Computed values

* rhombohedral Bi2Te3 [R-3m, rhombohedral], +1.6% axial strain in the [0001] direction: HSE06+D3 a 4.368 Å, lattice constant c 31.67 Å, crystallographic density Dx 7.624 g/cm3, mean nearest-neighbour distance 3.085 Å, shortest Te nearest-neighbour distance 3.045 Å, longest Te–neighbour distance in the first coordination sphere 3.247 Å [observed: unstrained Bi2Te3 (R-3m): a = 4.394, c = 30.547 Å (powder XRD); unstrained Bi2Te3 (tellurobismuthite, R-3m): density = 7.74 g/cm³]
* CdAl4SbAs3Se [Pm]: PBEsol electron effective mass m* 0.10 m₀
* Pd7Sn [Fm-3m]: MACE-MPA-0 (machine-learned potential) cell volume per atom 16.1 A^3/atom
* IrGe4 [P3121], +2% uniaxial strain along [11-20]: r2SCAN average DOS within approximately ±0.4 eV of the Fermi level 0.204 states/eV per atom, E_strained − E_unstrained 3.176 meV/atom, σ (uniaxial, tension positive) 3.012 GPa
* Zr3HfSb2As2 [P-6m2, hexagonal]: r2SCAN formation energy -1.09 eV atom⁻¹
* NiO2F [C222_1, orthorhombic]: PBEsol (remark: without LO-TO splitting) ω_max(Γ) 1075 cm-1
* platinum thallium fluoride (PtTl2F6) [P-3m1, trigonal], -3% axial strain in the [1-100] direction: PBEsol R(589 nm) 14.11 %, refractive index n (λ = 589 nm) 2.203, extinction coefficient κ (λ = 589 nm) 0.004, refractive index n (λ = 193 nm) 2.658, extinction coefficient κ (λ = 193 nm) 1.095
* PdCuAsO [P4/nmm, tetragonal], +1.5% biaxial strain parallel to (001): LDA calculated band gap Eg 0.00 eV
* titanium chromium boride (Ti3CrB4) [R-3m, rhombohedral]: r2SCAN average DOS within approximately ±0.2 eV of the Fermi level 0.382 states/eV per atom
* intermetallic MnCo7 [Fm-3m, cubic], +2% biaxial strain parallel to (001): PBEsol calculated band gap Eg 0.00 eV
* Ga4SbAs3 [Cm, monoclinic], uniaxial [001] strain of +3%, laterally clamped: HSE06 calculated band gap Eg 0.27 eV [observed: GaAs0.75Sb0.25 (alloy, F-43m): band gap = 1.08 eV (film, 300 K, photoemission)]
* zirconium palladium silicide (ZrPdSi) [P6_3mc, hexagonal]: MS0 average DOS within approximately ±0.2 eV of the Fermi level 0.253 states/eV per atom, relative total energy (Pnma phase taken as zero) 145.2 meV/atom
* HfZrN2 [R-3m]: PET-MAD-S 1.6 (machine-learned potential) relative total energy (P-6m2 phase taken as zero) -1.74 meV/atom
* CaLaNi2Si4 [Amm2]: r2SCAN a 4.007 Å, b lattice parameter 4.165 Å, lattice constant c 16.67 Å, crystallographic density Dx 4.879 g/cm3, mean nearest-neighbour distance 2.512 Å
* zirconium tin platinum sulfide (ZrSnPtS6) [P3m1, trigonal]: MVS direction-averaged hole mass mh (harmonic mean) 1.899 m₀
* Sc8TeS3 [I4mm, tetragonal]: r2SCAN average DOS within approximately ±0.4 eV of the Fermi level 0.735 states/eV per atom